Simulation summary

LaY4Sb5 (#71); r2SCAN+rVV10; volume 30.6 Å³ per atom